Relaxed structures from a DFT study of a Si vacancy near the interface of nitrided SiO2 on the polar faces of 4H-SiC

They can include metastable forms and reference structures, such as a clean host or a free molecule. Learned potentials proposed many of the starting structures, and made any amorphous part.

A periodic cell (C83H3N13O62Si121, charge -2), relaxed in r2SCAN:
282
Lattice="11.0972 0 0 -0.4268 11.089 0 -0.4669 -0.38 26.8402" pbc="T T T"
C 7.95 0.696 0.58
C 2.012 1.987 0.733
C 3.357 7.26 0.75
C 10.124 2.893 0.817
C 1.313 4.983 0.816
C 6.412 6.559 0.773
N 5.01 1.364 0.944
N 5.451 9.569 0.911
N 7.124 3.618 0.98
N 4.247 4.258 0.985
N 9.304 5.834 0.993
N 8.541 8.881 1.047
N 2.461 10.192 0.984
N 10.477 10.846 1.04
Si 0.035 6.401 1.108
Si 5.072 7.871 1.307
Si 1.546 0.211 1.391
Si 9.693 1.019 1.389
Si 6.684 1.913 1.359
Si 3.764 2.561 1.37
Si 0.765 3.303 1.414
Si 8.828 4.169 1.421
Si 5.892 4.791 1.443
Si 2.998 5.485 1.423
Si 8.171 7.122 1.402
Si 1.946 8.443 1.417
Si 7.205 10.034 1.355
Si 4.147 10.723 1.382
C 9.54 9.838 1.789
C -0.084 6.346 3.193
C 5.011 7.785 3.229
C 10.086 9.316 3.177
C 1.576 0.387 3.279
C 9.675 1.189 3.278
C 6.713 1.88 3.261
C 3.714 2.598 3.272
C 0.753 3.349 3.287
C 8.842 4.12 3.298
C 5.87 4.847 3.315
C 2.898 5.57 3.299
C 7.995 7.079 3.283
C 2.037 8.519 3.315
C 7.096 10.049 3.264
C 4.145 10.748 3.28
Si 10.568 4.63 3.845
Si 9.724 7.574 3.825
Si 8.818 10.531 3.809
Si 6.268 0.164 3.901
Si 3.283 0.874 3.895
Si 0.293 1.628 3.888
Si 8.413 2.396 3.898
Si 5.429 3.109 3.896
Si 2.455 3.844 3.902
Si 7.578 5.359 3.909
Si 4.592 6.079 3.905
Si 1.591 6.806 3.886
Si 6.711 8.314 3.874
Si 3.727 9.021 3.889
Si 0.709 9.747 3.855
C 6.271 0.167 5.81
C 3.289 0.889 5.802
C 0.299 1.632 5.791
C 8.408 2.384 5.801
C 5.43 3.116 5.798
C 2.449 3.851 5.799
C 10.556 4.605 5.771
C 7.562 5.349 5.804
C 4.583 6.082 5.804
C 1.592 6.802 5.798
C 9.703 7.569 5.758
C 6.701 8.3 5.792
C 3.726 9.026 5.807
C 0.714 9.754 5.774
C 8.824 10.513 5.776
Si 1.574 0.388 6.387
Si 9.683 1.13 6.388
Si 6.707 1.886 6.418
Si 3.726 2.618 6.404
Si 0.731 3.363 6.387
Si 8.843 4.114 6.387
Si 5.858 4.846 6.412
Si 2.876 5.581 6.404
Si -0.125 6.332 6.382
Si 7.994 7.075 6.395
Si 5.003 7.803 6.421
Si 2.006 8.53 6.402
Si 10.104 9.287 6.391
Si 7.133 10.025 6.405
Si 4.143 10.75 6.421
C 1.581 0.383 8.284
C 9.688 1.129 8.285
C 6.705 1.885 8.32
C 3.731 2.623 8.297
C 0.733 3.361 8.289
C 8.832 4.113 8.279
C 5.85 4.841 8.316
C 2.878 5.58 8.299
C -0.134 6.331 8.282
C 7.987 7.065 8.311
C 4.994 7.794 8.325
C 2.003 8.53 8.322
C 10.115 9.278 8.309
C 7.122 10.014 8.317
C 4.137 10.748 8.329
Si -0.122 -0.087 8.926
Si 7.985 0.648 8.932
Si 4.995 1.387 8.94
Si 2.03 2.099 8.878
Si 10.093 2.86 8.862
Si 7.135 3.614 8.93
Si 4.144 4.346 8.941
Si 1.161 5.116 8.88
Si 9.27 5.827 8.923
Si 6.277 6.566 8.938
Si 3.286 7.298 8.949
Si 0.289 8.042 8.939
Si 8.411 8.792 8.934
Si 5.418 9.514 8.948
Si 2.426 10.253 8.949
C 10.084 2.855 10.722
C -0.114 -0.08 10.845
C 7.985 0.65 10.841
C 4.989 1.384 10.845
C 2.04 2.086 10.752
C 7.137 3.615 10.838
C 1.162 5.124 10.754
C 9.27 5.819 10.839
C 6.274 6.561 10.847
C 8.411 8.795 10.841
C 4.144 4.345 10.863
C 3.276 7.288 10.87
C 0.277 8.035 10.864
C 5.409 9.5 10.859
C 2.419 10.245 10.873
Si 0.729 3.353 11.151
Si 9.705 1.162 11.436
Si 6.697 1.89 11.443
Si 8.864 4.082 11.437
Si 7.988 7.064 11.437
Si 1.585 0.411 11.497
Si 3.7 2.616 11.461
Si 5.862 4.838 11.479
Si 2.841 5.558 11.486
Si -0.123 6.294 11.484
Si 4.983 7.767 11.494
Si 1.98 8.512 11.488
Si 10.115 9.297 11.474
Si 7.117 10.015 11.456
Si 4.135 10.742 11.464
C 0.73 3.343 12.881
C 9.721 1.186 13.345
C 6.68 1.897 13.32
C 7.994 7.071 13.309
C 3.682 2.623 13.38
C 8.897 4.063 13.367
C 5.898 4.843 13.405
C 2.819 5.518 13.435
C 4.963 7.734 13.429
C 1.963 8.5 13.383
C 10.107 9.326 13.394
C 7.106 10.022 13.351
C 4.13 10.725 13.363
C 1.585 0.431 13.502
C -0.132 6.267 13.451
Si 6.249 0.171 13.95
Si 0.354 1.853 13.904
Si 8.401 2.371 13.936
Si 2.208 3.75 13.895
Si -0.379 4.397 13.904
Si 7.657 5.343 13.929
Si 3.679 8.996 13.939
Si 3.326 0.9 14.012
Si 5.416 3.136 13.994
Si 9.672 7.596 13.959
Si 6.695 8.276 13.978
Si 8.8 10.568 13.951
Si 4.544 5.973 14.063
Si 1.562 6.747 14.088
Si 0.711 9.759 14.076
C 0.731 3.315 15.203
O 7.948 5.464 15.548
H 6.711 8.269 15.46
O 3.625 0.973 15.644
O 8.378 2.199 15.582
O 3.482 8.956 15.568
O 8.549 10.749 15.592
N 6.291 0.414 15.7
O 4.529 5.677 15.709
N 9.503 7.787 15.676
N 5.362 3.102 15.761
N 0.729 9.444 15.831
N 1.627 6.811 15.876
Si 7.913 0.759 16.204
Si 5.046 1.465 16.303
H 0.715 3.29 16.293
Si 2.125 8.455 16.304
Si 8.984 6.333 16.435
Si 4.994 4.488 16.737
O 10.353 5.456 16.713
Si -0.628 8.786 16.705
Si 0.607 6.269 17.19
O 6.124 5.154 17.7
O 0.02 7.696 17.737
O 7.9 0.856 17.785
O 8.219 6.781 17.757
O 2.573 8.45 17.836
O 9.741 9.693 17.832
O 4.895 1.511 17.923
O 3.909 3.922 17.853
Si 6.876 6.322 18.519
O 1.155 5.657 18.612
O 5.947 7.64 18.687
O 0.295 0.628 18.83
Si 3.995 2.581 18.781
O 2.515 1.977 19.015
Si 10.006 10.461 19.226
Si 7.612 0.369 19.292
O 6.034 10.305 19.333
Si 2.461 8.843 19.386
O 2.087 10.415 19.437
Si 1.715 0.727 19.614
Si 5.537 8.799 19.748
O 9.005 -0.236 19.8
O 7.442 5.732 19.901
Si 0.678 6.349 20.047
O 3.947 8.742 19.999
O 7.397 1.718 20.148
O 10.135 6.172 20.125
O 1.423 7.816 20.103
O 4.636 2.799 20.238
O -0.39 9.782 20.555
Si 8.794 5.475 20.761
O 8.93 3.848 20.903
O 6.234 8.378 21.131
O 1.361 0.847 21.202
Si 7.913 2.664 21.377
O 1.196 5.623 21.397
Si 5.128 2.589 21.769
O 6.548 3.359 21.925
Si 0.173 10.632 21.852
O 7.571 10.351 22.147
O 5.458 1.045 22.151
O 8.505 6.135 22.187
O 8.624 1.757 22.513
Si 6.572 9.14 22.507
O 10.478 -0.035 22.793
O 3.978 3.072 22.772
O 1.237 9.852 22.785
Si 8.921 0.244 23.037
Si 1.245 5.722 23.019
O 5.249 9.755 23.186
Si 5.25 0.184 23.516
O 1.828 4.317 23.53
Si 7.673 6.544 23.496
O 2.239 6.894 23.495
O 7.266 8.097 23.476
O 6.353 5.622 23.657
O -0.181 5.993 23.699
O 3.675 0.21 23.773
Si 3.162 3.602 24.064
Si 2.031 10.315 24.139
O 8.54 -0.122 24.576
O 4.553 7.248 24.593
O 6.087 0.752 24.788
O 4.174 4.617 24.807
Si 5.265 5.812 24.839
O 8.598 6.441 24.78
Si 2.973 7.488 24.807
O 2.631 9.044 24.889
O 1.512 0.057 25.124
O 2.602 2.468 25.065
Si 10.035 5.808 25.067
O -0.096 1.988 25.227
O 9.843 4.228 25.268
O 8.222 2.212 25.353
Si 7.543 0.74 25.563
Si 1.399 1.565 25.716
Si 9.685 2.74 25.839
O 6.098 5.888 26.202
O 2.554 6.72 26.162
O -0.431 6.563 26.325
H 0.955 4.549 26.567

A periodic cell (C83H3N13O62Si121), relaxed in r2SCAN:
282
Lattice="11.0972 0 0 -0.4268 11.089 0 -0.4669 -0.38 26.8402" pbc="T T T"
C 7.926 0.707 0.569
C 1.993 2.007 0.72
C 10.103 2.952 0.731
C 3.322 7.284 0.717
C 1.228 5.049 0.796
C 6.425 6.576 0.778
N 4.984 1.384 0.925
O 0.559 7.814 0.916
N 5.428 9.589 0.893
N 7.107 3.648 0.953
N 4.213 4.288 0.971
N 9.348 5.905 0.956
N 8.522 8.914 1.031
N 2.42 10.189 0.962
N 10.467 10.861 1.013
Si 6.664 1.933 1.348
Si 5.066 7.89 1.288
Si 1.512 0.244 1.393
Si 9.664 1.005 1.376
Si 3.743 2.582 1.37
Si 0.733 3.326 1.377
Si 8.813 4.187 1.389
Si 5.87 4.81 1.446
Si 2.957 5.509 1.405
Si -0.055 6.323 1.397
Si 8.165 7.177 1.414
Si 2.011 8.503 1.404
Si 7.181 10.058 1.356
Si 4.134 10.747 1.373
C 9.525 9.86 1.773
C 6.69 1.901 3.243
C 4.987 7.8 3.206
C 10.053 9.346 3.173
C 1.557 0.406 3.266
C 9.655 1.213 3.257
C 3.693 2.618 3.261
C 0.727 3.369 3.257
C 8.826 4.145 3.266
C 5.85 4.865 3.305
C 2.87 5.588 3.278
C -0.111 6.344 3.268
C 7.983 7.099 3.279
C 1.994 8.53 3.269
C 7.076 10.07 3.256
C 4.119 10.767 3.261
Si 8.792 10.558 3.832
Si 6.245 0.184 3.897
Si 3.263 0.895 3.894
Si 0.273 1.649 3.881
Si 8.389 2.417 3.887
Si 5.409 3.126 3.897
Si 2.432 3.858 3.896
Si 10.54 4.616 3.885
Si 7.558 5.376 3.907
Si 4.571 6.094 3.899
Si 1.584 6.818 3.91
Si 9.69 7.609 3.861
Si 6.689 8.335 3.874
Si 3.704 9.041 3.881
Si 0.678 9.773 3.855
C 6.251 0.183 5.799
C 3.271 0.906 5.792
C 0.282 1.648 5.779
C 8.39 2.402 5.786
C 5.413 3.131 5.79
C 2.429 3.867 5.789
C 10.536 4.613 5.781
C 7.546 5.364 5.796
C 4.564 6.096 5.793
C 1.577 6.82 5.8
C 9.683 7.587 5.768
C 6.681 8.315 5.783
C 3.7 9.04 5.788
C 0.697 9.768 5.765
C 8.806 10.532 5.775
Si 1.558 0.404 6.389
Si 9.666 1.151 6.392
Si 6.689 1.902 6.418
Si 3.708 2.634 6.406
Si 0.717 3.374 6.399
Si 8.821 4.127 6.399
Si 5.84 4.86 6.415
Si 2.862 5.593 6.412
Si -0.142 6.346 6.396
Si 7.972 7.09 6.405
Si 4.982 7.816 6.421
Si 1.988 8.548 6.413
Si 10.088 9.307 6.404
Si 7.112 10.041 6.41
Si 4.123 10.767 6.42
C 1.567 0.396 8.28
C 9.674 1.145 8.282
C 6.692 1.899 8.315
C 3.718 2.636 8.293
C 0.721 3.373 8.29
C 8.817 4.126 8.281
C 5.836 4.855 8.313
C 2.866 5.593 8.298
C -0.147 6.343 8.285
C 7.972 7.078 8.311
C 4.979 7.808 8.319
C 1.99 8.544 8.322
C 10.102 9.293 8.309
C 7.107 10.027 8.313
C 4.123 10.76 8.322
Si -0.134 -0.072 8.932
Si 7.972 0.663 8.936
Si 4.983 1.4 8.941
Si 2.019 2.111 8.885
Si 10.08 2.874 8.869
Si 7.12 3.627 8.937
Si 4.133 4.358 8.948
Si 1.151 5.129 8.89
Si 9.256 5.839 8.931
Si 6.262 6.578 8.944
Si 0.276 8.056 8.947
Si 8.397 8.805 8.939
Si 3.274 7.31 8.957
Si 5.404 9.526 8.952
Si 2.413 10.268 8.953
C 10.076 2.867 10.726
C -0.123 -0.07 10.847
C 7.975 0.662 10.841
C 4.981 1.395 10.844
C 2.033 2.097 10.754
C 7.128 3.627 10.842
C 1.157 5.136 10.762
C 9.262 5.831 10.843
C 8.4 8.805 10.842
C 4.137 4.355 10.868
C 6.264 6.572 10.851
C 3.268 7.298 10.875
C 0.268 8.046 10.866
C 5.4 9.511 10.86
C 2.41 10.258 10.872
Si 0.723 3.364 11.159
Si 9.697 1.173 11.44
Si 6.689 1.901 11.449
Si 8.856 4.093 11.445
Si 7.978 7.074 11.445
Si 1.577 0.422 11.502
Si 3.694 2.626 11.47
Si 5.854 4.848 11.49
Si 2.84 5.568 11.502
Si -0.13 6.305 11.492
Si 4.975 7.777 11.505
Si 1.973 8.525 11.492
Si 10.104 9.305 11.478
Si 7.107 10.026 11.459
Si 4.127 10.754 11.467
C 0.73 3.353 12.886
C 9.717 1.194 13.346
C 6.676 1.907 13.326
C 7.985 7.077 13.319
C 3.681 2.632 13.392
C 8.895 4.075 13.376
C 5.895 4.851 13.418
C 4.959 7.744 13.443
C 1.958 8.514 13.385
C 10.096 9.328 13.398
C 7.101 10.032 13.352
C 4.126 10.738 13.364
C 1.581 0.438 13.506
C 2.828 5.525 13.462
C -0.133 6.277 13.46
Si 0.351 1.861 13.907
Si 8.399 2.381 13.938
Si 2.207 3.756 13.908
Si -0.377 4.404 13.912
Si 7.65 5.349 13.94
Si 3.676 9.012 13.941
Si 8.796 10.576 13.948
Si 6.245 0.181 13.953
Si 3.323 0.909 14.022
Si 5.415 3.145 14.011
Si 9.661 7.598 13.969
Si 6.69 8.289 13.986
Si 4.558 5.983 14.102
Si 1.567 6.761 14.085
Si 0.697 9.768 14.073
C 0.73 3.313 15.208
H 6.709 8.287 15.469
O 8.381 2.206 15.583
O 7.925 5.463 15.569
O 3.474 8.991 15.572
O 8.553 10.75 15.592
N 6.293 0.417 15.706
O 3.629 0.985 15.655
N 9.475 7.768 15.697
N 5.378 3.109 15.786
O 4.616 5.696 15.766
N 0.699 9.447 15.829
N 1.649 6.838 15.874
Si 7.918 0.762 16.194
Si 5.051 1.468 16.314
H 0.713 3.283 16.297
Si 2.112 8.492 16.293
Si 9.007 6.288 16.44
O 10.398 5.43 16.655
Si 10.453 8.768 16.707
Si 5.056 4.489 16.79
Si 0.622 6.271 17.151
O 0.009 7.671 17.74
O 7.921 0.859 17.779
O 6.196 5.081 17.834
O 2.524 8.54 17.834
O 9.713 9.661 17.842
O 4.904 1.503 17.941
O 3.952 3.932 17.898
O 8.354 6.605 17.867
O 1.168 5.64 18.572
Si 6.984 6.249 18.622
O 6.077 7.585 18.71
O 0.397 0.551 18.79
Si 4.031 2.583 18.81
O 2.553 1.989 19.094
Si 10.049 10.441 19.207
Si 7.661 0.345 19.271
O 6.115 10.252 19.323
Si 2.504 8.86 19.393
O 2.186 10.43 19.59
Si 1.759 0.72 19.655
Si 5.596 8.756 19.715
O 9.081 -0.17 19.805
O 4.009 8.674 19.932
Si 0.809 6.323 20.018
O 7.561 5.821 20.115
O 1.475 7.811 20.108
O 7.393 1.674 20.153
O 4.693 2.799 20.269
O 10.274 6.117 20.347
O -0.378 9.738 20.545
Si 8.929 5.356 20.832
O 9.02 3.742 20.858
O 6.228 8.342 21.139
O 1.297 0.848 21.221
O 1.509 5.54 21.261
Si 7.966 2.584 21.362
Si 5.215 2.554 21.774
Si 0.166 10.591 21.841
O 6.641 3.329 21.941
O 5.533 1.002 22.149
O 7.574 10.36 22.1
O 8.702 1.722 22.513
O 8.71 5.69 22.531
Si 6.592 9.151 22.462
O 10.482 -0.144 22.832
O 4.12 3.036 22.842
O 1.248 9.816 22.763
Si 1.511 5.673 22.863
Si 8.938 0.199 23.035
O 5.303 9.712 23.233
O 0.015 5.977 23.422
O 2.403 6.869 23.435
O 7.423 8.098 23.353
Si 5.266 0.153 23.509
O 1.945 4.275 23.488
Si 7.655 6.569 23.605
O 3.685 0.183 23.708
O 6.356 5.659 23.7
Si 9.768 5.431 24.024
Si 3.251 3.552 24.09
Si 2.036 10.307 24.101
O 8.497 -0.173 24.559
O 4.594 7.265 24.722
O 6.051 0.729 24.807
O 9.783 4.08 24.808
O 8.783 6.463 24.765
Si 3.001 7.497 24.805
O 4.203 4.613 24.861
Si 5.27 5.81 24.909
O 2.637 9.04 24.864
O 1.538 0.05 25.107
O 2.639 2.447 25.079
O -0.07 1.981 25.197
O 8.199 2.168 25.301
Si 7.513 0.703 25.554
Si 1.419 1.55 25.709
Si 9.668 2.701 25.733
O 2.473 6.735 26.13
O 6.189 5.889 26.212
H 0.782 4.702 26.539

A periodic cell (C83H3N13O62Si121, charge -4), relaxed in r2SCAN:
282
Lattice="11.0972 0 0 -0.4268 11.089 0 -0.4669 -0.38 26.8402" pbc="T T T"
C 7.966 0.621 0.568
C 2.045 2.042 0.747
C 3.103 7.338 0.745
C 10.112 2.842 0.814
C 1.2 4.946 0.817
C 6.206 6.44 0.776
N 8.055 8.619 0.755
N 5.006 1.381 0.948
N 5.322 9.565 0.886
N 7.054 3.56 0.975
N 4.147 4.269 0.974
N 9.13 5.718 0.969
N 2.494 10.342 0.989
N -0.428 10.933 1.073
Si -0.232 6.152 1.155
Si 7.084 9.876 1.222
Si 9.745 1.009 1.348
Si 7.942 7.068 1.346
Si 4.922 7.862 1.285
Si 6.678 1.861 1.369
Si 3.752 2.584 1.387
Si 0.755 3.267 1.431
Si 8.728 4.074 1.433
Si 5.791 4.74 1.438
Si 2.881 5.523 1.418
Si 4.139 10.765 1.402
Si 1.625 0.328 1.505
Si 1.714 8.816 1.51
C -0.066 9.668 1.82
C -0.104 6.356 3.111
C 9.698 1.135 3.239
C 7.994 7.055 3.247
C 4.994 7.782 3.207
C 10.249 9.335 3.155
C 7.149 10.022 3.185
C 6.728 1.854 3.262
C 3.737 2.614 3.283
C 0.746 3.351 3.291
C 8.831 4.076 3.295
C 5.86 4.831 3.305
C 2.874 5.578 3.285
C 2.032 8.556 3.338
C 4.17 10.759 3.297
C 1.645 0.473 3.374
Si 10.552 4.614 3.839
Si 9.728 7.594 3.765
Si 6.723 8.296 3.832
Si 8.876 10.478 3.803
Si 6.313 0.132 3.888
Si 0.317 1.632 3.92
Si 8.423 2.348 3.896
Si 5.448 3.1 3.909
Si 2.46 3.846 3.91
Si 7.574 5.344 3.9
Si 4.584 6.074 3.894
Si 1.589 6.828 3.856
Si 3.74 9.028 3.894
Si 0.777 9.82 3.923
Si 3.336 0.909 3.953
C 10.566 4.604 5.749
C 9.722 7.566 5.716
C 8.866 10.479 5.735
C 6.306 0.145 5.797
C 3.328 0.895 5.838
C 0.312 1.629 5.805
C 8.432 2.358 5.791
C 5.454 3.104 5.8
C 2.462 3.844 5.797
C 7.574 5.334 5.79
C 4.59 6.071 5.789
C 1.593 6.801 5.771
C 6.714 8.284 5.757
C 3.744 9.018 5.802
C 0.764 9.77 5.826
Si 1.605 0.395 6.427
Si 9.707 1.111 6.394
Si 6.729 1.867 6.42
Si 3.749 2.621 6.429
Si 0.742 3.362 6.39
Si 8.856 4.101 6.385
Si 5.87 4.839 6.413
Si 2.883 5.578 6.404
Si -0.116 6.331 6.376
Si 8.013 7.067 6.378
Si 5.021 7.791 6.414
Si 2.029 8.527 6.418
Si 10.149 9.272 6.394
Si 7.16 9.997 6.389
Si 4.173 10.741 6.435
C 1.603 0.39 8.307
C 9.705 1.112 8.281
C 6.724 1.876 8.312
C 3.75 2.625 8.308
C 0.747 3.361 8.278
C 8.852 4.103 8.269
C 5.867 4.837 8.308
C 2.892 5.579 8.293
C -0.117 6.325 8.272
C 8.008 7.059 8.294
C 5.017 7.786 8.312
C 2.027 8.519 8.32
C 10.137 9.27 8.302
C 7.15 10 8.293
C 4.163 10.739 8.33
Si -0.098 -0.095 8.946
Si 8.001 0.634 8.935
Si 5.017 1.381 8.95
Si 2.044 2.108 8.903
Si 10.116 2.852 8.869
Si 7.153 3.608 8.931
Si 1.177 5.109 8.895
Si 9.289 5.82 8.924
Si 6.299 6.561 8.937
Si 0.312 8.037 8.947
Si 8.434 8.783 8.934
Si 4.162 4.347 8.955
Si 3.308 7.295 8.959
Si 5.445 9.506 8.952
Si 2.448 10.244 8.962
C 10.112 2.854 10.725
C 8.003 0.639 10.829
C 5.014 1.382 10.839
C 2.055 2.096 10.764
C 7.157 3.614 10.829
C 1.179 5.117 10.767
C 9.293 5.815 10.834
C 6.297 6.562 10.842
C 8.432 8.792 10.836
C -0.09 -0.079 10.856
C 4.164 4.345 10.867
C 3.302 7.285 10.863
C 0.3 8.037 10.856
C 5.434 9.5 10.855
C 2.44 10.233 10.865
Si 0.749 3.35 11.197
Si 9.716 1.168 11.448
Si 6.725 1.884 11.443
Si 8.886 4.069 11.45
Si 8.014 7.059 11.44
Si 1.629 0.417 11.521
Si 3.71 2.603 11.479
Si 5.883 4.834 11.477
Si 2.854 5.559 11.503
Si -0.096 6.293 11.497
Si 4.999 7.767 11.494
Si 2.004 8.504 11.494
Si 10.14 9.292 11.48
Si 7.137 10.012 11.455
Si 4.146 10.74 11.472
C 0.744 3.317 12.93
C 9.725 1.181 13.341
C 6.687 1.887 13.318
C 8.011 7.064 13.313
C 3.696 2.618 13.384
C 8.912 4.059 13.375
C 5.915 4.832 13.403
C 2.837 5.512 13.436
C 4.985 7.721 13.425
C 1.975 8.493 13.395
C 10.127 9.317 13.403
C 7.131 10.015 13.351
C 4.153 10.707 13.367
C 1.61 0.423 13.496
C -0.116 6.255 13.45
Si 6.261 0.158 13.942
Si 8.414 2.363 13.905
Si 2.234 3.743 13.94
Si -0.366 4.387 13.932
Si 7.672 5.334 13.926
Si 9.695 7.584 13.948
Si 3.699 8.983 13.931
Si 3.345 0.891 13.977
Si 0.359 1.806 13.981
Si 5.421 3.125 13.986
Si 6.712 8.27 13.972
Si 8.829 10.568 13.958
Si 4.561 5.966 14.054
Si 1.575 6.731 14.073
Si 0.726 9.768 14.083
C 0.744 3.298 15.25
H 6.726 8.26 15.457
O 3.628 0.959 15.632
O 8.38 2.199 15.565
O 7.936 5.458 15.56
O 3.509 8.912 15.571
O 8.542 10.736 15.603
N 6.3 0.402 15.701
O 4.568 5.693 15.717
N 9.529 7.766 15.682
N 5.379 3.096 15.764
N 0.76 9.426 15.848
N 1.625 6.779 15.889
Si 7.918 0.765 16.183
Si 5.047 1.453 16.275
H 0.729 3.282 16.342
Si 2.146 8.417 16.293
Si 8.981 6.324 16.435
Si 5.003 4.484 16.722
Si -0.603 8.77 16.7
O 10.333 5.447 16.785
Si 0.604 6.257 17.202
O 6.112 5.143 17.734
O 7.909 0.882 17.775
O 3.91 3.922 17.844
O 8.198 6.788 17.755
O 0.034 7.692 17.759
O 2.601 8.4 17.837
O 9.755 9.68 17.83
O 4.891 1.497 17.907
Si 6.855 6.34 18.511
Si 3.987 2.569 18.742
O 1.139 5.657 18.652
O 5.914 7.656 18.675
O 0.257 0.652 18.837
O 2.498 1.976 18.97
Si 9.989 10.462 19.211
Si 7.601 0.378 19.261
O 6.012 10.325 19.309
Si 2.451 8.839 19.362
O 2.048 10.408 19.374
Si 1.701 0.729 19.57
Si 5.517 8.822 19.728
O 8.98 -0.253 19.783
O 7.402 5.81 19.935
O 3.93 8.78 20.012
O 7.379 1.714 20.142
O 10.089 6.218 20.115
Si 0.637 6.383 20.053
O 1.418 7.832 20.12
O 4.604 2.765 20.219
O -0.404 9.8 20.555
Si 8.763 5.504 20.756
O 8.884 3.87 20.856
O 6.231 8.415 21.111
O 1.392 0.851 21.171
Si 7.878 2.685 21.351
O 1.077 5.679 21.45
Si 5.092 2.582 21.748
Si 0.174 10.663 21.83
O 6.507 3.37 21.901
O 7.565 10.396 22.133
O 5.442 1.05 22.164
O 8.533 6.087 22.232
O 8.601 1.804 22.503
Si 6.587 9.166 22.484
O 3.927 3.074 22.734
O 10.479 0.039 22.753
O 1.216 9.884 22.789
Si 8.919 0.291 23.015
Si 1.219 5.764 23.063
O 5.265 9.755 23.189
O 7.323 8.126 23.425
Si 5.255 0.182 23.528
O 1.769 4.323 23.514
Si 7.685 6.565 23.512
O 2.294 6.893 23.467
O 6.332 5.689 23.658
O 3.683 0.2 23.796
O -0.125 6.107 23.878
Si 3.118 3.614 24.028
Si 2.01 10.337 24.148
O 8.567 -0.098 24.552
O 4.125 4.654 24.733
O 4.525 7.278 24.695
O 6.106 0.75 24.788
Si 5.234 5.826 24.841
O 8.588 6.472 24.814
Si 2.933 7.498 24.828
O 2.571 9.049 24.895
O 2.595 2.48 25.041
O 1.497 0.088 25.125
O -0.082 2.035 25.232
Si 10.016 5.866 25.183
O 8.227 2.218 25.349
O 9.841 4.269 25.323
Si 7.564 0.727 25.569
Si 1.406 1.589 25.741
Si 9.684 2.754 25.846
O 2.409 6.735 26.144
O 6.038 5.788 26.212
O -0.545 6.594 26.526
H 0.853 4.511 26.571
